Computed values

formula  symmetry  case  functional  remark  total energy per atom referenced to the 2H (trigonal prismatic) polymorph [meV atom⁻¹]
ReTe2  P-3m1, No. 164  -  LDA  doubtful: it includes the strain energy of another functional's geometry  124.4
WS2  P-3m1, No. 164  -  r2SCAN  doubtful: it includes the strain energy of another functional's geometry  326.1
3R-TaSe2  R3m  started as R3m (form 1)  rev-vdW-DF2  doubtful: it includes the strain energy of another functional's geometry  -2.43
6R-TaS2  R3m, No. 160  started as R3m (form 2)  optB88-vdW  doubtful: it includes the strain energy of another functional's geometry  1.19